First-principles data

Within r2SCAN+D3(BJ), a two-dimensional crystal of H$_4$MgCdO$_4$ (space group #12) (1 layer) (remark: doubtful) is found to have a reciprocal of the direction-averaged inverse hole effective mass of 1.208 m_0.